α-quartz SiO2 in P3221, Ge substitutional on Si, total magnetization (μB): 0 for q = 0, 1 for q = -1
functional: hybrid DFT (HSE06)
remark: the same atoms are lower as another defect; one vibration describes it poorly; such values missed their lab check
SHR in charge state 0, from the geometry of charge state -1: 89
effective phonon frequency ħΩ for charge state 0 in the 0/-1 configuration coordinate diagram: 28 meV
effective phonon frequency ħΩ for charge state -1 in the 0/-1 configuration coordinate diagram: 32 meV
0 K emission peak width (FWHM) for capture of a VBM hole by the -1 charge state: 0.73 eV

monoclinic HfO2 in P21/c, N substitutional on O, O site with 3 Hf ligands, mean bond length 2.08 Å, net spin moment 0 μB when the charge is +1 and 1 μB when it is 0
functional: DD-r2SCAN
remark: one charge is never the lowest (negative U); a lower electronic state was found; one vibration describes it poorly; such values missed their lab check
SHR in charge state +1, from the geometry of charge state 0: 33
effective phonon frequency ħΩ for charge state +1 in the +1/0 configuration coordinate diagram: 67 meV
SHR in charge state 0, from the geometry of charge state +1: 110
effective phonon frequency ħΩ for charge state 0 in the +1/0 configuration coordinate diagram: 37 meV